{"formula": "monoclinic Cl6 Cs5 Na1", "sg": "C2/m", "xc": "r2SCAN+rVV10", "Cs 5p orbital occupancy per atom": 6.0, "occupied Cs 5p band center relative to the valence band maximum [eV]": -5.95, "Cl 3p orbital occupancy per atom": 5.8, "occupied Cl 3p band center relative to the valence band maximum [eV]": -0.37}